1. amorphous SiO2 with a surface OH density of 4.1 nm⁻², C atom (in C8H26N4Zr; bonded to 3 H and N; one of 8 alike) of reacted Zr(NMe2)4 (turned into C8H26N4Zr (with H2 from the slab, on O)), adsorption density 0.69 nm⁻²: PBEsol ΔSCF on r2SCAN+rVV10 geometries (remark: not checked against measurements; one small patch, and a learned potential made the glass; the surface is metastable, as it has a lower form; other products may be lower) C 1s XPS binding-energy shift referenced to the 8-atom mean for C bonded to 3 H and N in gaseous Zr[N(CH3)2]4 0.47 eV
2. bare Pt(111), C atom (in C3H9Si; bonded to 3 H and Si; one of 3 alike) of reacted SiHMe3 (split into C3H9Si (on Pt) and H (on Pt)), coverage 0.94 per nm²: RPBE ΔSCF on r2SCAN+rVV10 geometries (remark: not checked against measurements; other products may be lower) core-level C 1s binding-energy shift (relative to C bonded to 3 H and Si in gaseous SiHMe3, after adding the adsorbate-free surface's work function) -1.29 eV